{"compound": "YBi3O4Se2", "space_group": "Amm2", "system": "+1% biaxial strain in the (001) plane", "method": "HSE12s", "computed band gap Eg [eV]": 2.0}
{"compound": "LiScRhAs", "space_group": "F-43m", "method": "MS2", "average volume per atom [Å3/atom]": 15}
{"compound": "pseudobrookite-type Al2TiO5", "system": "uniaxial strain ε = -1% along [001]", "method": "vdW-DF3-opt2", "average volume per atom [Å3/atom]": 10}
{"compound": "In1 N4 Sc2 Y1", "space_group": "P2/m", "method": "N12", "lowest optical phonon frequency at Γ (imaginary shown as negative) [cm-1]": 108.2}